DFT results

Formula & Symmetry & Case & Theory & Remark & Result \\
\hline
amorphous HfO2 surface bearing 6.7 OH groups per nm² & - & reaction O-H* + BuCCH → O-(BuCCH·H)* (BuCCH = 1-hexyne), supercell area 1.19 nm², p_gas = 10 Pa & transition-state theory on optB88-vdW//r2SCAN+rVV10 & r2SCAN+rVV10 missed its lab check on sticking probabilities; a lower path may exist; one patch of a glass that a learned potential made & log10 of the rate constant of the reaction from the adsorbed state in s⁻¹ (250 °C) -4.8 \\
SnCl4 on clean Si(100)-p(2×2) with buckled dimers & - & molecular adsorption, coverage 0.85 nm⁻² & rev-vdW-DF2//r2SCAN+rVV10 & the same calculation in r2SCAN+rVV10 missed its lab check; partly dissociated, with a bond stretched by over 18%; at best metastable, as a reacted form is lower in r2SCAN+rVV10 & adsorption energy (negative if bound) -4.25 eV \\
bare Ru(0001) vs. a-SiO2 (4.1 OH/nm²) & - & initial uptake of tricarbonyl(trimethylenemethane)ruthenium after the inhibitor 1-hexyne (100 Pa; a layer with a one-molecule gap in each cell wherever it stays), precursor partial pressure 10 Pa & transition-state theory on optB88-vdW//r2SCAN+rVV10 (no better than guessing on published processes) & r2SCAN+rVV10 missed its lab check on sticking probabilities; first steps on ideal surfaces, not a film's selectivity; one patch of a glass that a learned potential made; the limits are for a further step that takes 1 s or no time; the reference surface relaxed to a lower form; the slab has a lower form; this approach missed its lab check on selectivity; uptake on Ru(0001) is rough & lower limit of log10 of the uptake rate on Ru(0001) over that on SiO2 (250 °C) -22.1; lower limit of log10 of the uptake rate on Ru(0001) over that on SiO2 (350 °C) -18.4; upper limit of log10 of the uptake rate on Ru(0001) over that on SiO2 (250 °C) -19.8; upper limit of log10 of the uptake rate on Ru(0001) over that on SiO2 (350 °C) -14.5 \\
InGaZnO4 (indium gallium zinc oxide) & P2/m & W–vacancy complex (W(In)–v(Zn)), cation-ordered cell, minimum-energy defect configuration for every charge state & DD-r2SCAN & not checked against measurements & transition level above valence band (+1/0) 3.20 eV; pressure coefficient of the transition level's height above the valence band (+1/0) -4 meV/GPa; pressure coefficient of the transition level's depth below the conduction band (+1/0) 27 meV/GPa \\
HexSH adsorbed on α-cristobalite SiO2(101) with 4.9 single silanols per nm² & - & molecular adsorption, coverage 0.61 nm⁻² & r2SCAN+rVV10 & - & deformation energy of the surface 0.07 eV; deformation energy of the adsorbate 0.02 eV; interaction energy of the deformed adsorbate and surface -0.91 eV; nonlocal dispersion term of the adsorption energy -0.39 eV \\
4H-carborundum & - & Al substitutional on C, 4H, C(h) site, charge state +1, 2 unpaired electrons, free-carrier scattering neglected, defect concentration 1×10²⁰ cm⁻³ & PBEsol (partly with r2SCAN force constants) + T-matrix and Boltzmann transport & the same calculation in r2SCAN missed its lab check on dopants that give free carriers; leaves out scattering by the defect's spin or reorientation; from a small supercell, whose images affect the defect strongly; sensitive to a small gap between the defect's levels & mean phonon-defect scattering rate from the mass change alone (2 THz) 0.024 ns⁻¹; mean phonon-defect scattering rate from the mass change alone (3 THz) 0.13 ns⁻¹; mean phonon-defect scattering rate from the mass change alone (4 THz) 0.45 ns⁻¹; mean phonon-defect scattering rate from the mass change alone (6 THz) 3.3 ns⁻¹; mean phonon-defect scattering rate from the mass change alone (8 THz) 18 ns⁻¹; mean phonon-defect scattering rate from the mass change alone (12 THz) 9.8 ns⁻¹ \\
β-Si3N4(0001) with 6.0 OH and 6.0 NH per nm² & - & reaction RuCpEt(CO)2 → Ru(C5H5)Et(CO)* + CO (RuCpEt(CO)2 = dicarbonyl(cyclopentadienyl)(ethyl)ruthenium), 1.50 nm² cell & r2SCAN+rVV10 & the slab has a lower form & Bader charge of the reacting O atom at the transition state -1.47 e; Bader charge of the reacting Ru atom at the transition state 0.85 e; Bader charge of the reacting C atom at the transition state 0.98 e \\
monoclinic (P21/c) ZrO2 with Sr on 6.25% of the cation sites and compensating vacancies on 3.12% of the O sites, with the dopants filling adjacent cation planes in turn, normal to the polar phase's b axis & - & stress-free, Zr30Sr2O62 cell & LDA & not checked against measurements & energy relative to the polar Pca21 phase -13.3 meV per formula unit \\
hfac* + HCOOH* → Hhfac* + HCOO* on Ru(0001) & - & Hhfac: hexafluoroacetylacetone (enol), hfac: hexafluoroacetylacetonate & harmonic transition-state theory on RPBE//rev-vdW-DF2 & - & log10 of the backward rate constant in s⁻¹ (300 °C, per site at unit coverages) 7.4 \\
aqueous complexation equilibrium MoOCl(OH)3(H2O)⁻ + H⁺ + Cl⁻ = MoOCl2(OH)2(H2O)⁻ + H2O & - & - & PBE0-D3(BJ)/SMD//B3LYP-D4 with no outer waters and a literature proton hydration energy & not checked against measurements, and ωB97M-V/SMD's mean absolute error on binding constants is 8.1 log units & log10 of the equilibrium constant at 25 °C 10.9 \\
alpha-aluminum(III) oxide & - & Ni interstitial, lowest-energy configuration for each charge state & DD-r2SCAN & not checked against measurements & transition level above valence band (+2/+1) 6.01 eV; pressure coefficient of the transition level's height above the valence band (+2/+1) -6 meV/GPa; pressure coefficient of the transition level's depth below the conduction band (+2/+1) 56 meV/GPa \\
CH3N(CH)CCHN(CH2)CH2/δ-Ni2Si(100) (Ni-terminated, axes b < a < c) & - & - & rev-vdW-DF2 & - & shortest bond from adsorbate C to surface Ni 1.95 Å; longest C-N bond length within the adsorbate 1.47 Å; C-C bond length within the adsorbate 1.44 Å \\